At the PBE level, the (101) surface of β-MoGe2 in I4/mmm (9.3 Å film) shows a mean nearest-neighbour (NN) spacing of 2.654 Å, a z_max − z_min of the slab's atomic positions of 8.136 Å and a closest atom–atom distance of 2.630 Å.

According to PBEsol, the ThCr2Si2-type As2BaNi2(100) surface (12.2 Å film) has a mean nearest-neighbour (NN) spacing of 2.507 Å, a z_max − z_min of the slab's atomic positions of 10.54 Å and a closest atom–atom distance of 2.257 Å.

According to PBEsol, a (001) film of YbSi (about 8 Å thick, with C for the outermost Si) has a mean nearest-neighbour (NN) spacing of 2.284 Å, a vertical height h between the lowest and highest atoms of 6.097 Å and a nearest-neighbour separation between a substitutional atom and the host film of 1.838 Å.

At the LDA level, the 1T-PtTe2(11-20) surface (6.1 Å film) shows a mean nearest-neighbour (NN) spacing of 2.590 Å, a z_max − z_min of the slab's atomic positions of 3.877 Å and a closest atom–atom distance of 2.564 Å.

According to PBEsol, the AlLiSi(001) surface in P4/nmm, No. 129 (6.6 Å film) has a mean nearest-neighbour (NN) spacing of 2.670 Å, a z_max − z_min of the slab's atomic positions of 4.464 Å and a closest atom–atom distance of 2.567 Å.

According to PBE+D3(BJ), a sheet of S2Zr in P63/mmc, No. 194 (1 layer) has a mean nearest-neighbour (NN) spacing of 2.578 Å, a vertical height h between the lowest and highest atoms of 3.150 Å and a lattice constant a of 3.535 Å.

According to PBEsol, the Al2AsP(11-20) surface in R3m, No. 160 (11.8 Å film) has a mean nearest-neighbour (NN) spacing of 2.372 Å, a z_max − z_min of the slab's atomic positions of 10.53 Å and a closest atom–atom distance of 2.322 Å.

At the r2SCAN level, the CN2Ti2Zr(110) surface in I4mm, No. 107 (6.5 Å film) shows a mean nearest-neighbour (NN) spacing of 2.101 Å, a z_max − z_min of the slab's atomic positions of 4.558 Å and a closest atom–atom distance of 2.001 Å.

At the PBEsol level, the Sr2PbO4-type Cd2O4Sn(010) surface (10.0 Å film) shows a mean nearest-neighbour (NN) spacing of 2.101 Å, a z_max − z_min of the slab's atomic positions of 8.631 Å and a closest atom–atom distance of 2.041 Å.

At the PBE level, the (100) surface of Sr2NiWO6 in I4/m (8.4 Å film) (remark: not the ground state) shows a mean nearest-neighbour (NN) spacing of 1.992 Å, a z_max − z_min of the slab's atomic positions of 8.253 Å and a closest atom–atom distance of 1.778 Å.

At the PBEsol level, the CuO3Sr2(001) surface in Immm, No. 71 (18.8 Å film) shows a mean nearest-neighbour (NN) spacing of 2.121 Å, a z_max − z_min of the slab's atomic positions of 16.35 Å and a closest atom–atom distance of 1.919 Å.

At the PBE level, the CaCuP(11-20) surface in P63/mmc, No. 194 (4.0 Å film) shows a mean nearest-neighbour (NN) spacing of 2.436 Å, a z_max − z_min of the slab's atomic positions of 1.859 Å and a closest atom–atom distance of 2.240 Å.